{"compound": "PtPd2CoSe6", "space_group": "R-3", "method": "MACE-MPA-0 (machine-learned potential)", "E_f [eV per atom]": -0.25}
{"compound": "Ni2PbBr6", "space_group": "P-31m", "method": "PBEsol+DMFT", "largest persistent d-electron local moment in the paramagnet [Bohr magnetons]": 1.888, "largest equal-time local magnetic moment of any d shell [Bohr magnetons]": 1.919}
{"compound": "KFr2I3", "space_group": "P-3m1", "system": "ordered P3m1 structure with 17% unlike-atom pairs", "method": "HSE06", "calculated E_g [eV]": 4.43}
{"compound": "PdPt6Fe5", "space_group": "Cmmm", "system": "ferromagnetically ordered", "method": "PBEsol", "magnetic moment [μB per atom]": 1.41}
{"compound": "Ti3MoAlCo", "space_group": "Amm2", "method": "r2SCAN", "E_f [eV per atom]": -0.32}
{"compound": "SrCu2NiF8", "space_group": "P2/m", "method": "r2SCAN", "remark": "not the ground state; doubtful: it includes the strain energy of another functional's geometry", "E_f [eV per atom]": -2.45}
{"compound": "CaLaGaSn", "space_group": "Amm2", "method": "LDA", "E_f [eV per atom]": -0.69}
{"compound": "BiPTe", "space_group": "Pnma", "method": "r2SCAN", "E_f [eV per atom]": 0.07}
{"compound": "Au2SmGe2", "space_group": "I4/mmm", "method": "PET-OMat-S (machine-learned potential)", "lowest optical phonon frequency at Γ (imaginary shown as negative) [1/cm]": 11.02}
{"compound": "Ru3Cu2Si5", "space_group": "R-3m", "method": "r2SCAN", "calculated E_g [eV]": 0.00}
{"compound": "ZnSn2BeTe4", "space_group": "C2/m", "system": "(001) in-plane biaxial strain of -1%", "method": "MS0", "D(E) averaged from about 0.2 eV below to about 0.2 eV above E_F [states/eV per atom]": 0.285}
{"compound": "AlGa2N2P", "space_group": "Imm2", "method": "PET-MAD-S 1.6 (machine-learned potential)", "G_VRH [GPa]": 81.50, "Hill-averaged Young's modulus [GPa]": 205.1, "isotropic Poisson ratio (VRH)": 0.259, "empirically estimated Vickers hardness [GPa]": 12.31, "longitudinal wave speed c_L in a polycrystal [km/s]": 7.406, "polycrystalline transverse sound velocity [km/s]": 4.227}